Computed values

Crystal & Case & Functional & Remark & ΔE_sol (host + hexagonal La2O3 + H2O → doped host + monoclinic HfO2) [eV per La] & Doping-induced change in the vacuum-level step (face with the higher undoped vacuum level minus face with the lower) [eV] \\
\hline
vacuum-separated Hf0.5Zr0.5O2 (001) slab containing 6 cation layers and constructed from the monoclinic structure (space group P21/c) & Hf and Zr in alternate planes, 2×1 cell, bare, doped with 1 La for Hf and 1 interstitial H per 53 Å² cell, dopants in the second cation layer at the face with the lower vacuum level before doping & PBEsol on r2SCAN+rVV10 geometries & not checked against measurements; includes a move of the H to the surface & 0.136 & 0.28 \\